Calculated properties

tetragonal LiYPb2 in #129; r2SCAN; bulk modulus: 47 GPa
triclinic Ti9O11 in #1; r2SCAN+U; volume: 11.0 Å³ per atom
rhombohedral LaCeTeF4 in #160; HSE06; calculated least direct gap: 3.02 eV; density: 6.42 g/cm³
trigonal Zr2OCl in #164; r2SCAN+rVV10; density: 5.17 g/cm³; cohesive energy: 6.11 eV/atom; states at Fermi level: 0.57 per eV per atom
orthorhombic La2Os2Ir3B4 in #69; PBE; volume: 14.7 Å³ per atom
tetragonal Mn2CoZnC in #123; r2SCAN; density: 6.93 g/cm³; cohesive energy: 4.11 eV/atom; states at Fermi level: 0.57 per eV per atom
tetragonal manganese silicon nitride in #92; r2SCAN; largest atomic moment: 3.87 μB; magnetisation: 0.00 T; lead of parallel spins over the best other order: -231 meV per magnetic atom
orthorhombic Ta2VCoB4 in #38; r2SCAN; bulk modulus: 274 GPa